Simulation summary

[BLYP] Sr₂YScAg₂S₂Se₄ (space group C2/m, no. 12): E_f = -1.62 eV/atom
[r²SCAN+D3(BJ)] zinc diphosphide (space group Pna2₁, no. 33), (100) surface plane, 4.6-Å-thick slab: E_vac − E_CBM = 3.39 eV
[GAM] Ta₂NbWS₈ (space group P3m1, no. 156), phosphorus on the sulfur site (P_S) (site 4 of 8), 1/32 substitution (remark: doubtful: the cells may differ in a second way, such as a distortion that only some of them made, so their differences needn't come from the stated change): density of states within about 0.4 eV of the Fermi energy = 0.495 states/eV per atom
[hybrid DFT (HSE06)] Zr₂Ni₇ (space group C2/m, no. 12), (001) surface plane, 17.9-Å-thick slab: calculated band gap Eg = 0.00 eV
[DFT-PBEsol] RbLi₂F₃ (space group I4/mmm, no. 139) (remark: without LO-TO splitting): highest phonon wavenumber at q = 0 (without LO–TO splitting) = 462 1/cm
[optPBE-vdW] ScMnF₅ (space group C2/c, no. 15), neutral vacant fluorine site (Va_F) (site 1 of 3), vs. pure elements, 28 atoms/cell (remark: doubtful: it includes the strain energy of another functional's geometry): formation enthalpy = 6.23 eV
[DFT-PBEsol] In₂AlN₃ (space group P3m1, no. 156), carbon on the nitrogen site (C_N) (site 2 of 6), 1/18 substitution: substitution energy = 3.19 eV
[DFT (LDA)] BaSrTe₂ (space group P4/mmm, no. 123), (110) surface plane, 13.6-Å-thick slab (remark: doubtful: it includes the strain energy of another functional's geometry): surface energy = 0.36 J/m²